First-principles data

Fr3KBr4 (Cmmm), -1.5% strain applied along the [010] axis by v2-sregTM => electron effective mass m* 0.37 m_0
Ta6AgAu (Pm-3) by PET-MAD-S 1.6 (machine-learned potential) => compression modulus 171 GPa
Ca2Cu3Ga (R-3m) by r2SCAN => mean atomic volume 17.7 A^3/atom
Cr2Pt3 (I4/mmm) by WC (remark: doubtful) => maximum local spin moment 0.510 μ_B
NbMoCo4 (F-43m) by MACE-MPA-0 (machine-learned potential) => compression modulus 212 GPa
W2PtCo2Si4 (P3m1) by PET-OMat-S (machine-learned potential) => frequency of the lowest Γ-point optical mode (negative values denote imaginary frequencies) 46.38 1/cm
hafnon (HfSiO4), ε_biax = +1% in the (001) plane by r²SCAN-L => strain-induced change in total energy 2.342 meV atom⁻¹, average of the two in-plane principal stresses (tension taken as positive) 3.992 GPa
Sc4CoCu3 (P4/mmm) by PBEsol => frequency of the lowest Γ-point optical mode (negative values denote imaginary frequencies) 74.49 1/cm
TiNi6Zn (P-6m2) by SevenNet-l3i5 (machine-learned potential) (remark: without LO-TO splitting) => highest phonon wavenumber at q = 0 (without LO–TO splitting) 282 1/cm
Ba4PtP (P2/m) by LDA => mean atomic volume 41.9 A^3/atom
TiV3Mn4 (Pmmm) by r2SCAN (remark: doubtful) => net magnetization 0.09 μB/atom
MoW5Ir4Ni2 (Cm), +1.2% biaxial strain in the (001) plane by PBEsol => average DOS within approximately ±0.4 eV of the Fermi level 0.763 states/eV per atom, strain-induced change in total energy 5.325 meV atom⁻¹, average of the two in-plane principal stresses (tension taken as positive) 5.033 GPa